Simulation summary

Formula, Space group, System, Method, Remark, Result
Ge5Si3, P-4m2, -, MS2, doubtful: it includes the strain energy of another functional's geometry, formation energy 0.02 eV/atom
Hf2RhAu3, "P4mm, no. 99", -, PET-MAD-S 1.6 (machine-learned potential), without LO-TO splitting, highest zone-center phonon frequency 173 cm-1
antiperovskite Sr3SnO, -, -, vdW-DF2, -, volume 29.0 Å³/atom
Cs3RbK2Sb2, "P3m1, no. 156", -, PET-MAD-S 1.6 (machine-learned potential), -, shear modulus (Hill average) 6.66 GPa; Young's modulus (Hill average) 16.28 GPa; elastic constant C11 19.59 GPa; elastic constant C12 6.62 GPa; elastic constant C13 3.91 GPa; elastic constant C33 19.78 GPa
FeZn2Al6, "P-62m, no. 189", (0001) in-plane biaxial strain of +1%, PET-OMat-S (machine-learned potential), -, "energy relative to the unstrained cell 1.472 meV/atom; mean in-plane stress, positive in tension 1.531 GPa"
AgHgF3, "Pm-3m, no. 221", -, PBEsol, -, density of states within about 0.2 eV of the Fermi level 0.174 states/eV per atom
MnAuSe4, P2/m, spins 120° spiral, HSE06, -, computed band gap 0.00 eV
Ce2IrRh5B2, "I4/mmm, no. 139", -, MACE-MPA-0 (machine-learned potential), -, formation energy -0.75 eV/atom
SrCaZnP2, "Cmc2_1, no. 36", -, r2SCAN, -, formation energy -1.16 eV/atom
Ca3AsClBr2, P4/mmm, -, PBEsol, -, mean electron effective mass 0.38 m_e
InAl3SbAs3, "P3m1, no. 156", -, r2SCAN, -, volume 25.8 Å³/atom
Hg2Pb3SSe4, "R3m, no. 160", -, r2SCANh, -, computed smallest direct gap 1.043 eV
CuMo8, "I4/mmm, no. 139", -, EAM (force field), -, bulk modulus 224 GPa
ZrPdSi, "P-62m, no. 189", -, PET-OMat-S (machine-learned potential), -, volume 16.7 Å³/atom
HfPd2Al, "P6_3/mmc, no. 194", -, r2SCAN, -, formation energy -0.86 eV/atom
Ti2ZnGa3, "Cmmm, no. 65", -, HISS, without LO-TO splitting, highest zone-center phonon frequency 324 cm-1
Sc2Ge2O5, "P-3m1, no. 164", -, rev-vdW-DF2, -, mean electron effective mass 0.63 m_e
TaSn2S2Se4, Cm, -, HSE06+D3(BJ), -, density of states within about 0.2 eV of the Fermi level 0.172 states/eV per atom
CdZn4O5, Immm, +3% uniaxial strain along [010], HSE06, -, computed band gap 1.83 eV
Mn2SeTe, "P3m1, no. 156", -, HSE06, not the ground state, bulk modulus 45 GPa
ZrSn3S7Te, "P3m1, no. 156", +0.8% uniaxial strain parallel to [1-100], vdW-DF2, -, density of states within about 0.4 eV of the Fermi level 0.187 states/eV per atom
In3Al2P2Sb3, "R3m, no. 160", -1.2% uniaxial strain parallel to [1-100], PBEsol, -, "energy relative to the unstrained cell 0.738 meV/atom; uniaxial stress, positive in tension -0.778 GPa"
Ru4Pd4Ni, "I4/mmm, no. 139", -, PBEsol+DMFT, -, largest lasting moment of a d shell in the paramagnet 0.284 μB; largest instantaneous moment of a d shell 1.617 μB; mass enhancement of the quasiparticles 1.392
Ge7Si, "P-43m, no. 215", -, r2SCAN, -, formation energy 0.01 eV/atom